[hybrid DFT (HSE06)] Ti₄SiC₂S [P6̄m2, hexagonal]: density of states within about 0.4 eV of the Fermi energy = 0.271 states/eV per atom
[hybrid DFT (HSE06)] Yb2CdS4 [I41/amd], neutral Cd vacancy, 28-atom cell: density of states within about 0.4 eV of the Fermi energy = 0.668 states/eV per atom
[PBEsol+DMFT] Hf₂Ir₂CoNiAl₂ [P4̄m2, tetragonal], substitutional platinum impurity at the iridium site (site 1 of 2), 1 out of 8: maximum PM-phase persistent d-shell moment = 0.773 μB, max. instantaneous d moment = 1.534 μB
[HSE03+SOC] Mg₂AuSn [P4/mmm, tetragonal]: Fermi velocity averaged over the Fermi surface = 10.04 10⁵ m/s
[DFT (PBEsol)] Fe₂Hf₃Si₄ [C2/m, monoclinic], (010) facet, d_slab = 3.9 Å: γ_surf = 2.28 J/m^2
[SevenNet-0 (machine-learned potential)] MoPtNi₂ [I4̄m2, tetragonal] (remark: doubtful: it relaxed to a cell whose proportions differ from the given one's by over 8%): bulk modulus = 212 GPa
[hybrid DFT (HSE06)] Au5Cu [P-62m], (10-10) surface, 4.2 Å film (remark: doubtful: it includes the strain energy of another functional's geometry): γ_surf = 1.08 J/m^2
[DFT (LDA)] half-Heusler MgCuSb: density of states within about 0.4 eV of the Fermi energy = 0.154 states/eV per atom
[r2SCAN+SOC] TiMo3 [Fm-3m], Ta substituting for Ti, 1 in 8: density of states within about 0.4 eV of the Fermi energy = 0.758 states/eV per atom
[r2SCAN+D3(BJ)-ATM] ScIn₂S₄ [Imma, orthorhombic]: density of states within about 0.4 eV of the Fermi energy = 0.400 states/eV per atom
[DFT (PBEsol)] Rb₂CdF₂Cl₂, film with its surfaces parallel to the (100) planes, about 9 Å thick, orientation given in the ordered crystal's axes, with copper in place of the outermost cadmium: electron affinity χ = 5.23 eV
[DFT (PBEsol)] Ba6PtS5 [C2/m], neutral Ba interstitial, 36-atom cell, from the pure elements: ΔEf = 2.63 eV
[DFT (PBEsol)] Sr8Ir4Co3Pt [R3m]: atomic volume = 30.4 Å3/atom
[r2SCAN+SOC] Nb2AlC MAX phase [P63/mmc], Pt substituting for Nb, 1 in 16: substitutional energy = 2.09 eV
[TASK] Cd2SnSe4 [I-4], Cr substituting for Sn, 1 in 5: net spin magnetic moment per cell = 2 μB, maximum spin magnetic moment on a single atom = 2.807 μB
[PET-OMat-S (machine-learned potential)] Mo₄CoNi₃Ge₄ [Pm, monoclinic]: bulk modulus = 205 GPa
[rev-vdW-DF2] Ga₂Se₃S₂ [Cm, monoclinic] (remark: doubtful: it includes the strain energy of another functional's geometry): enthalpy of mixing ΔH_mix from the I4/m end members Ga₂Se₅ and Ga₂S₅ = -23.56 meV per atom
[SevenNet-l3i5 (machine-learned potential)] Na6H2Cl3F [Cm]: vt (polycrystal) = 2.601 km/s, Debye temperature ΘD from the average sound velocity = 322.9 K
[DFT (PBEsol)] HfTi₃C₂ [P6₃/mmc, hexagonal], neutral hafnium-on-titanium antisite defect (3-fold site), 48-site supercell, all Δμ = 0 relative to the elemental phases: ΔEf = 0.16 eV
[DFT (PBEsol)] MoAl₂Cu₃ [C2, monoclinic] (remark: doubtful: the cell and its end members may not have kept one structure): enthalpy of mixing ΔH_mix from the R32 end members MoAl₅ and MoCu₅ = -34.41 meV per atom
[AM05] Al₄As₃Sb [Cm, monoclinic], substitutional indium impurity at the aluminum site (site 3 of 6), 1 out of 24 (remark: doubtful: it includes the strain energy of another functional's geometry): substitutional energy = 0.21 eV
[r2SCAN+D3(BJ)-ATM] LiTaO₃ [P1̄, triclinic], substitutional fluorine impurity at the oxygen site (site 2 of 3), 1 out of 18: calculated widest band gap in the vicinity of the Fermi level = 3.803 eV, calculated E_gap (HOMO-LUMO) = 0.675 eV; vs observed: undoped LiTaO3 (R3c): band gap = 4.7 eV
[DFT (PBEsol)] rock-salt ZrC [Fm-3m], Sc substituting for Zr, 1 in 16: density of states within about 0.4 eV of the Fermi energy = 0.171 states/eV per atom
[PBEsol+DMFT] Cr4AlTe8 [F-43m], (001) surface, 11.1 Å film: calculated band gap = 0.00 eV